Simulation summary

- atomic H adsorbed on Ni/Si-terminated NiSi(111) precovered with 1.3 iPr-amd per nm², 1.54 nm² cell, iPr-amd: N,N'-diisopropylacetamidinate: RPBE//rev-vdW-DF2 (remark: the same calculation in rev-vdW-DF2 missed its lab check on clean surfaces; the clean surface's cell may differ in width) ΔΔE_ads vs. clean surface (positive = weaker binding) 0.05 eV
- CH3O* on dmpd-precovered Ru(0001) (1.3 dmpd/nm²), 1.59 nm² cell, dmpd: 2,4-dimethylpentadienyl: RPBE//rev-vdW-DF2 (remark: the same calculation in rev-vdW-DF2 missed its lab check on clean surfaces; the clean surface's cell may differ in width) ΔΔE_ads vs. clean surface (positive = weaker binding) 0.15 eV
- CH2CH2OH adsorbed on (CH3)3CN-precovered Mo(110) with 2.9 (CH3)3CN per nm², supercell area of 1.75 nm²: r2SCAN+rVV10//rev-vdW-DF2 (remark: the same calculation in rev-vdW-DF2 missed its lab check on clean surfaces; the clean surface was searched harder than the layer; the clean surface's cell may differ in width) ΔΔE_ads vs. clean surface (positive = weaker binding) 0.56 eV
- H adatom on Rh(111) with a preadsorbed methylcyclopentadienyl coverage of 1.9 nm⁻², supercell area of 1.57 nm²: RPBE//rev-vdW-DF2 (remark: the same calculation in rev-vdW-DF2 missed its lab check on clean surfaces; the clean surface's cell may differ in width) ΔΔE_ads vs. clean surface (positive = weaker binding) 0.11 eV
- HI on iridium(111) with a Me-amd precoverage of 2.5 per nm², 1.61 nm² cell, Me-amd: N,N'-dimethylacetamidinate: optB88-vdW//rev-vdW-DF2 (remark: the same calculation in rev-vdW-DF2 missed its lab check on clean surfaces; an adsorbed state may be short-lived; the clean surface's cell may differ in width; it binds differently on the clean surface) ΔΔE_ads vs. clean surface (positive = weaker binding) -0.02 eV